Calculations on [Co(C<sub>3</sub>H<sub>4</sub>N<sub>2</sub>)(H<sub>2</sub>O)<sub>5</sub>]²⁺ in aqueous solution (octahedral, quartet, ligand bound by 1 ring N, protonated at ring N; ligand, in any protonation state: pyrazole) with B3LYP-D4/C-PCM with no outer waters yield a distance from the most positive H to its bonded O atom of 0.971 Å, a vibrational zero-point energy of 512.5 kJ mol⁻¹ and a CN of Co of 6.
Calculations on [Al(NO<sub>3</sub>)(H<sub>2</sub>O)<sub>5</sub>]²⁺ in aqueous solution (octahedral, singlet, ligand bound by 1 O; ligand, in any protonation state: nitrate) with B3LYP-D4/C-PCM with no outer waters yield a distance from the most positive H to its bonded O atom of 0.973 Å, a vibrational zero-point energy of 377.9 kJ mol⁻¹ and a CN of Al of 6.
Calculations on the aqueous species Ni(H<sub>2</sub>NSO<sub>3</sub>)(H<sub>2</sub>O)<sub>5</sub>⁺ (octahedral, triplet, ligand bound by 1 amide N; ligand, in any protonation state: sulfamate) with B3LYP-D4/C-PCM with no outer waters (remark: a structure keeps a stray imaginary mode) yield a distance from the most positive H to its bonded O atom of 0.971 Å, a vibrational zero-point energy of 439.3 kJ mol⁻¹ and a CN of Ni of 6.
With B3LYP-D4/C-PCM with no outer waters, we obtain for [Y(HO<sub>2</sub>)(H<sub>2</sub>O)<sub>6</sub>]²⁺ in aqueous solution (distorted dodecahedral, singlet, ligand bound by 1 O and 1 OH, protonated at coordinated O; ligand, in any protonation state: peroxide) a distance from the most positive H to its bonded O atom of 0.971 Å, a vibrational zero-point energy of 418.6 kJ mol⁻¹ and a CN of Y of 8.
With B3LYP-D4/C-PCM with no outer waters, we obtain for [Sn(HPO<sub>4</sub>)(OH)<sub>2</sub>]²⁻ dissolved in water (trigonal pyramidal, singlet, ligand bound by 1 phosphoryl O, protonated at phosphoryl O; ligand, in any protonation state: phosphate) a distance from the most positive H to its bonded O atom of 0.970 Å, a vibrational zero-point energy of 138.2 kJ mol⁻¹ and a CN of Sn of 3.
With B3LYP-D4/C-PCM with no outer waters, we obtain for aqueous [FeF3(H2O)2]⁻ (trigonal bipyramidal, quintet) a distance from the most positive H to its bonded O atom of 0.970 Å, a vibrational zero-point energy of 135.0 kJ mol⁻¹ and a CN of Fe of 5.
Calculations on [Al(H<sub>3</sub>SiO<sub>4</sub>)(H<sub>2</sub>O)<sub>5</sub>]²⁺ in aqueous solution (octahedral, singlet, ligand bound by 1 O, protonated at O ×3; ligand, in any protonation state: silicate) with B3LYP-D4/C-PCM with no outer waters yield a distance from the most positive H to its bonded O atom of 0.972 Å, a vibrational zero-point energy of 462.2 kJ mol⁻¹ and a CN of Al of 6.
Calculations on the aqueous [GaCl<sub>3</sub>(OH)]⁻ ion (tetrahedral, spin multiplicity 1) with B3LYP-D4/C-PCM with no outer waters yield a distance from the most positive H to its bonded O atom of 0.970 Å, a vibrational zero-point energy of 42.4 kJ mol⁻¹ and a CN of Ga of 4.
Calculations on [Co(C<sub>2</sub>H<sub>7</sub>NO)<sub>2</sub>(H<sub>2</sub>O)<sub>2</sub>]²⁺ in aqueous solution (octahedral, quartet, ligand bound by 2 alcohol OH and 2 amine N, protonated at coordinated alcohol O ×2; ligand, in any protonation state: ethanolamine) with B3LYP-D4/C-PCM with no outer waters yield a distance from the most positive H to its bonded O atom of 0.971 Å, a vibrational zero-point energy of 660.8 kJ mol⁻¹ and a CN of Co of 6.
With B3LYP-D4/C-PCM with no outer waters, we obtain for [GaF<sub>2</sub>(OH)(H<sub>2</sub>O)<sub>3</sub>](aq) (octahedral, S = 0) a distance from the most positive H to its bonded O atom of 0.972 Å, a vibrational zero-point energy of 237.9 kJ mol⁻¹ and a CN of Ga of 6.
With B3LYP-D4/C-PCM with no outer waters, we obtain for [SnF<sub>4</sub>(OH)<sub>2</sub>]²⁻ dissolved in water (octahedral, S = 0) a distance from the most positive H to its bonded O atom of 0.969 Å, a vibrational zero-point energy of 84.4 kJ mol⁻¹ and a CN of Sn of 6.
With B3LYP-D4/C-PCM with no outer waters, we obtain for the aqueous species Zn(CH<sub>3</sub>S)(H<sub>2</sub>O)<sub>4</sub>⁺ (distorted trigonal bipyramidal, singlet, ligand bound by 1 thiol S; ligand, in any protonation state: methanethiolate) a distance from the most positive H to its bonded O atom of 0.972 Å, a vibrational zero-point energy of 358.0 kJ mol⁻¹ and a CN of Zn of 5.